## AcPO4 [P6222], temperature: 300
r2SCAN results
lattice thermal conductivity in its best direction at 300 K by the Boltzmann equation in r2SCAN: 5.44 W/(m K)
lattice thermal conductivity in r2SCAN at 300 K in the worst direction: 2.87 W/(m K)
ratio of the lattice thermal conductivity in r2SCAN at 300 K in the best direction to that in the worst: 1.9
mean lattice thermal conductivity with one isotope of each element at 300 K by the Boltzmann equation in r2SCAN: 3.74 W/(m K)
mean width of the phonons, as a share of their frequency, in r2SCAN at 300 K: 1.8 %
share of the lattice thermal conductivity that is tunnelling between modes at 300 K by the Boltzmann equation in r2SCAN: 5 %